Crystal  Space group  Method  Result
Sc2Pt4GaAl  P-3m1  r2SCAN  number of electrons in occupied 3d states per Sc atom 1.7; occupied Sc 3d band center relative to the Fermi level -2.58 eV; number of electrons in occupied 5d states per Pt atom 9.0; occupied Pt 5d band center relative to the Fermi level -3.68 eV; number of electrons in occupied 4s states per Ga atom 1.3; occupied Ga 4s band center relative to the Fermi level -7.08 eV
BaCo(CO3)2  P-1  r2SCAN+U  number of electrons in occupied 5p states per Ba atom 6.0; occupied Ba 5p band center relative to the valence band maximum -11.10 eV; number of electrons in occupied 3d states per Co atom 7.2; occupied Co 3d band center relative to the valence band maximum -2.45 eV; number of electrons in occupied 2p states per C atom 1.4; occupied C 2p band center relative to the valence band maximum -6.56 eV
TlBaPSe4  P21/m  r2SCAN+rVV10  number of electrons in occupied 4p states per Se atom 4.6; occupied Se 4p band center relative to the valence band maximum -1.93 eV
La2CuNiO6  R-3  r2SCAN+U  number of electrons in occupied 5d states per La atom 1.1; occupied La 5d band center relative to the Fermi level -2.96 eV; number of electrons in occupied 4f states per La atom 0.2; occupied La 4f band center relative to the Fermi level -2.11 eV; number of electrons in occupied 3d states per Cu atom 9.0; occupied Cu 3d band center relative to the Fermi level -4.20 eV
MgZrCoRh  F-43m  r2SCAN  number of electrons in occupied 4d states per Zr atom 3.2; occupied Zr 4d band center relative to the Fermi level -2.36 eV; number of electrons in occupied 3d states per Co atom 7.9; occupied Co 3d band center relative to the Fermi level -1.64 eV; number of electrons in occupied 4d states per Rh atom 8.5; occupied Rh 4d band center relative to the Fermi level -2.71 eV
C22H8I2O2  P2_1/c  r2SCAN+rVV10  number of electrons in occupied 2p states per C atom 2.7; occupied C 2p band center relative to the valence band maximum -5.35 eV; number of electrons in occupied 1s states per H atom 0.7; occupied H 1s band center relative to the valence band maximum -6.22 eV; number of electrons in occupied 2p states per O atom 4.6; occupied O 2p band center relative to the valence band maximum -3.70 eV
BaIrF6  R-3  r2SCAN  number of electrons in occupied 5p states per Ba atom 6.0; occupied Ba 5p band center relative to the valence band maximum -11.47 eV; number of electrons in occupied 5d states per Ir atom 6.4; occupied Ir 5d band center relative to the valence band maximum -3.31 eV; number of electrons in occupied 2p states per F atom 5.6; occupied F 2p band center relative to the valence band maximum -4.56 eV
CaV2As2  I4/mmm  r2SCAN  number of electrons in occupied 3d states per V atom 4.0; occupied V 3d band center relative to the Fermi level -1.73 eV; number of electrons in occupied 4s states per As atom 1.7; occupied As 4s band center relative to the Fermi level -11.44 eV; number of electrons in occupied 4p states per As atom 4.2; occupied As 4p band center relative to the Fermi level -3.50 eV
Y4GeBiTe2  P2/m  r2SCAN+rVV10  number of electrons in occupied 4d states per Y atom 2.0; number of electrons in occupied 4s states per Ge atom 1.4; occupied Ge 4s band center relative to the Fermi level -8.42 eV; number of electrons in occupied 4p states per Ge atom 3.3; occupied Ge 4p band center relative to the Fermi level -1.99 eV; number of electrons in occupied 6s states per Bi atom 1.6
K2CoCr4O14·2H2O  P-1  r2SCAN+U  number of electrons in occupied 2p states per O atom 4.7; occupied O 2p band center relative to the valence band maximum -2.97 eV; number of electrons in occupied 1s states per H atom 0.3; occupied H 1s band center relative to the valence band maximum -7.32 eV
Ba2AgAu3Sb4  P-4m2  r2SCAN+rVV10  number of electrons in occupied 5s states per Sb atom 1.8; occupied Sb 5s band center relative to the Fermi level -9.48 eV; number of electrons in occupied 5p states per Sb atom 4.0; occupied Sb 5p band center relative to the Fermi level -3.15 eV
Pd3CuAs  P2_1/m  r2SCAN  number of electrons in occupied 4p states per As atom 3.4; occupied As 4p band center relative to the Fermi level -4.91 eV
Dy3Cu4Sn4  Immm  r2SCAN  number of electrons in occupied 5p states per Sn atom 3.2; occupied Sn 5p band center relative to the Fermi level -2.78 eV
Rh4ZnIn3  P4/mmm  r2SCAN  number of electrons in occupied 4d states per Rh atom 8.6; occupied Rh 4d band center relative to the Fermi level -2.41 eV; number of electrons in occupied 3d states per Zn atom 10; occupied Zn 3d band center relative to the Fermi level -7.06 eV; number of electrons in occupied 5s states per In atom 1.0; occupied In 5s band center relative to the Fermi level -6.97 eV
CrCoRuSi  F-43m  r2SCAN  number of electrons in occupied 3p states per Si atom 2.9; occupied Si 3p band center relative to the Fermi level -4.77 eV
La2MgCrO6  P-1  r2SCAN+U  number of electrons in occupied 5d states per La atom 1.1; occupied La 5d band center relative to the valence band maximum -3.02 eV; number of electrons in occupied 4f states per La atom 0.2; occupied La 4f band center relative to the valence band maximum -2.11 eV; number of electrons in occupied 3d states per Cr atom 3.9; occupied Cr 3d band center relative to the valence band maximum -3.02 eV
Nb5VRu4  C2/m  r2SCAN  number of electrons in occupied 4d states per Nb atom 4.1; occupied Nb 4d band center relative to the Fermi level -2.97 eV; number of electrons in occupied 3d states per V atom 3.7; occupied V 3d band center relative to the Fermi level -2.07 eV; number of electrons in occupied 4d states per Ru atom 7.2; occupied Ru 4d band center relative to the Fermi level -3.31 eV
IrSbTe  Pca21  r2SCAN  number of electrons in occupied 5s states per Te atom 1.8; occupied Te 5s band center relative to the valence band maximum -11.72 eV; number of electrons in occupied 5p states per Te atom 4.1; occupied Te 5p band center relative to the valence band maximum -3.56 eV
C5H4CoNO3P  P2_1/c  r2SCAN+rVV10  number of electrons in occupied 2p states per N atom 3.2; occupied N 2p band center relative to the valence band maximum -5.43 eV; number of electrons in occupied 1s states per H atom 0.6; occupied H 1s band center relative to the valence band maximum -6.66 eV; number of electrons in occupied 3d states per Co atom 7.2; occupied Co 3d band center relative to the valence band maximum -1.99 eV
Sc6Ru5Cu  Immm  r2SCAN  number of electrons in occupied 3d states per Sc atom 1.8; occupied Sc 3d band center relative to the Fermi level -1.87 eV; number of electrons in occupied 4d states per Ru atom 7.6; occupied Ru 4d band center relative to the Fermi level -1.74 eV; number of electrons in occupied 3d states per Cu atom 9.7; occupied Cu 3d band center relative to the Fermi level -3.25 eV
Au5ZnIn  Cmcm  r2SCAN  number of electrons in occupied 5d states per Au atom 9.7; occupied Au 5d band center relative to the Fermi level -4.71 eV; number of electrons in occupied 3d states per Zn atom 10; occupied Zn 3d band center relative to the Fermi level -7.77 eV; number of electrons in occupied 5s states per In atom 1.4; occupied In 5s band center relative to the Fermi level -6.01 eV
Na3BiCl6  R-3  r2SCAN+rVV10  number of electrons in occupied 6s states per Bi atom 2.0; occupied Bi 6s band center relative to the valence band maximum -8.64 eV; number of electrons in occupied 6p states per Bi atom 1.8; number of electrons in occupied 3p states per Cl atom 5.6; occupied Cl 3p band center relative to the valence band maximum -1.46 eV
Ti4Cr2Ge5  Ibam  r2SCAN  number of electrons in occupied 3d states per Ti atom 3.0; occupied Ti 3d band center relative to the Fermi level -1.89 eV; number of electrons in occupied 3d states per Cr atom 5.1; occupied Cr 3d band center relative to the Fermi level -2.38 eV; number of electrons in occupied 4s states per Ge atom 1.4; occupied Ge 4s band center relative to the Fermi level -9.29 eV
Hf10FeSb5  I422  r2SCAN  number of electrons in occupied 5d states per Hf atom 3.2; occupied Hf 5d band center relative to the Fermi level -2.00 eV; number of electrons in occupied 3d states per Fe atom 6.7; occupied Fe 3d band center relative to the Fermi level -2.41 eV; number of electrons in occupied 5s states per Sb atom 1.4; occupied Sb 5s band center relative to the Fermi level -10.65 eV
Ca5Al3  I4/mcm  r2SCAN  number of electrons in occupied 3p states per Al atom 3.3; occupied Al 3p band center relative to the Fermi level -1.15 eV
Ba2Sb2O2Se3  C2/m  r2SCAN+rVV10  number of electrons in occupied 2p states per O atom 5.1; occupied O 2p band center relative to the valence band maximum -3.53 eV; number of electrons in occupied 4p states per Se atom 4.8; occupied Se 4p band center relative to the valence band maximum -2.30 eV
EuMgZn  P-62m  r2SCAN  number of electrons in occupied 5d states per Eu atom 2.2; occupied Eu 5d band center relative to the Fermi level -1.69 eV; number of electrons in occupied 4f states per Eu atom 6.8; occupied Eu 4f band center relative to the Fermi level -0.39 eV; number of electrons in occupied 3d states per Zn atom 10; occupied Zn 3d band center relative to the Fermi level -7.26 eV
Zr3Fe4Si4  Immm  r2SCAN  number of electrons in occupied 4d states per Zr atom 3.2; occupied Zr 4d band center relative to the Fermi level -2.58 eV; number of electrons in occupied 3d states per Fe atom 6.8; occupied Fe 3d band center relative to the Fermi level -2.55 eV; number of electrons in occupied 3p states per Si atom 3.1; occupied Si 3p band center relative to the Fermi level -3.61 eV
Y3MgIn4Te8  R-3m  r2SCAN+rVV10  number of electrons in occupied 5p states per Te atom 4.6; occupied Te 5p band center relative to the Fermi level -2.54 eV
HfZrCoAs  P2_1/m  r2SCAN  number of electrons in occupied 5d states per Hf atom 3.1; occupied Hf 5d band center relative to the Fermi level -2.19 eV; number of electrons in occupied 4d states per Zr atom 3.1; occupied Zr 4d band center relative to the Fermi level -2.21 eV; number of electrons in occupied 3d states per Co atom 7.8; occupied Co 3d band center relative to the Fermi level -1.97 eV
NiBi3Te  P2_1/m  r2SCAN+rVV10  number of electrons in occupied 5s states per Te atom 1.9; occupied Te 5s band center relative to the Fermi level -11.00 eV; number of electrons in occupied 5p states per Te atom 4.3; occupied Te 5p band center relative to the Fermi level -2.52 eV
Y2Al3Ge  Pmm2  r2SCAN  number of electrons in occupied 4d states per Y atom 2.2; occupied Y 4d band center relative to the Fermi level -2.03 eV; number of electrons in occupied 3p states per Al atom 2.3; occupied Al 3p band center relative to the Fermi level -2.93 eV; number of electrons in occupied 4s states per Ge atom 1.2; occupied Ge 4s band center relative to the Fermi level -9.60 eV